Calculated properties

r²SCAN run on monoclinic Pt₄Ti₃ZrSi₄ [Pm, no. 6], Mg_Ti (site 1 of 3), 1 out of 6 finished: N(E) within ~0.4 eV of E_F = 0.423 states/eV per atom
r2SCAN+SOC run on cubic Sr₄SbTe₃ [Pm3̄m, no. 221] finished: N(E) within ~0.4 eV of E_F = 0.514 states/eV per atom
rVV10 run on 6R-TaSe₂, N_Se (site 3 of 4), 1 out of 16 finished: N(E) within ~0.4 eV of E_F = 0.557 states/eV per atom
LDA run on orthorhombic B₅N₄As [Imm2, no. 44], Cd_B (next to 4 N), 1 out of 25 finished: N(E) within ~0.4 eV of E_F = 0.035 states/eV per atom
r2SCAN+D3(BJ)-ATM run on Ta₂CS₂, Nb_Ta in a sheet, 1 out of 14 finished: N(E) within ~0.4 eV of E_F = 0.255 states/eV per atom
LDA run on orthorhombic ZnCu₂GeS₂Te₂ [Fmm2, no. 42] finished: N(E) within ~0.4 eV of E_F = 0.169 states/eV per atom
LDA run on orthorhombic Mo₅VTi₂N₄ [Pmm2, no. 25], Vac_Mo× (site 1 of 5), 24-atom supercell finished: N(E) within ~0.4 eV of E_F = 0.614 states/eV per atom
PBEsol run on monoclinic Mo₅Si₃ [C2/c, no. 15] finished: N(E) within ~0.4 eV of E_F = 0.646 states/eV per atom